1. H-covered Ge(111) with one adatom bound to each topmost Ge, etch step (*Ge)3GeH + H2O(g) → (*Ge)2GeH(OH) + *GeH (H2O breaking the Ge-Ge back bond), 1.25 nm² cell: r2SCAN+rVV10 length of the newly formed Ge–O bond in the product 1.82 Å, length of the newly formed Ge–H bond in the product 1.54 Å
2. β-Si$_3$N$_4$(0001) (NH$_2$: 6.0 nm⁻², NH: 6.0 nm⁻²), etch step (*N)2GeF2 + H2O(g) → (*N)GeF2(OH) + *NH (H2O breaking the Ge-N back bond; once the site has reacted with 1 HF; Ge in place of the reacting Si atom; the site also has a dative bond to *NH2), 1.50 nm² cell: r2SCAN+rVV10 length of the newly formed Ge–O bond in the product 1.79 Å, length of the newly formed N–H bond in the product 1.02 Å